DFT results

r2SCAN predicts that orthorhombic Sr3Mg4Ge4 (space group Immm, no. 71) has a formation energy per atom of -0.57 eV per atom.

r2SCAN+U gives tetragonal FrFe2F6 (space group I4_1/amd, no. 141) a formation energy per atom of -2.74 eV per atom.

r2SCAN predicts that rhombohedral Sr2Mg6AgZn (space group R-3m, no. 166) has a formation energy per atom of -0.06 eV per atom.

r2SCAN predicts that Ca2Ni3Ge5 (space group Ibam) has a formation energy per atom of -0.51 eV per atom.

r2SCAN gives Y2MgAg4Al3 (space group P-4m2) a formation energy per atom of -0.30 eV per atom.

r2SCAN gives rhombohedral Sc3ZrRh4 (space group R-3m, no. 166) a formation energy per atom of -1.01 eV per atom.

r2SCAN gives orthorhombic CrNiIr2 (space group Pmmm, no. 47) a formation energy per atom of -0.10 eV per atom.

r2SCAN+rVV10 predicts that tetragonal K2AsBr5 (space group I4mm, no. 107) has a formation energy per atom of -1.21 eV per atom.

r2SCAN predicts that tetragonal TmCoC (space group P4_2/mmc, no. 131) has a formation energy per atom of -0.43 eV per atom.

r2SCAN predicts that triclinic TlPdF6 (space group P-1, no. 2) has a formation energy per atom of -1.70 eV per atom.

r2SCAN+rVV10 gives monoclinic Cs2RbAcCl6 (space group C2/m, no. 12) a formation energy per atom of -2.54 eV per atom.

r2SCAN gives NaAuO (space group I4/mmm) a formation energy per atom of -0.94 eV per atom.

r2SCAN gives tetragonal Mn5Sn7 (space group I4mm, no. 107) a formation energy per atom of 0.04 eV per atom.

r2SCAN predicts that rhombohedral Y4MgRu2Ag (space group R-3m, no. 166) has a formation energy per atom of -0.27 eV per atom.

In experiments on Bi2SnTe4 (R-3m), the formation enthalpy is -170.5 kJ/mol (298 K, EMF). r2SCAN+rVV10 predicts that Bi2SnTe4 (space group Cmcm) has a formation energy per atom of -0.21 eV per atom.

r2SCAN predicts that cubic LiPmPtSn (space group F-43m, no. 216) has a formation energy per atom of -0.96 eV per atom.